We ran B3LYP-D4/C-PCM on the intermediate in the aqueous cleavage of the Si-O bond of Si(CH3)-O at a corner of the cage Si4O6, whose other corners bear H (a cluster model of a low-k organosilicate) by HF2⁻ (3 further explicit waters, etchant at 1 mol/L, associative path; at this point: adduct) and found that its Si-O distance (bond to the leaving group) is 1.726 Å, its Si-F distance (new bond) is 1.762 Å and its angle between the new bond and the bond to the leaving group is 88 degrees. We ran ωB97X-D3(BJ) on the product complex of the gas-phase silylation Ru(acac)2(CO)2 + Si2H6 → Ru(SiH3)(acac)(CO)2 + SiH3OC(CH3)(CHC(CH3)(O)) (singlet; acac: acetylacetonate) and found that its Si-O distance (bond that the reaction forms) is 1.70 Å and its Si-O Mayer bond order (bond that the reaction forms) is 0.97.